Within r2SCAN+rVV10, a monoclinic HfSe<sub>3</sub>(001)/cubic KTaO<sub>3</sub>(100) junction is found to have a work of separation of 0.23 J/m², a shortest distance across of 3.26 Å and an interface dipole of 0.35 eV.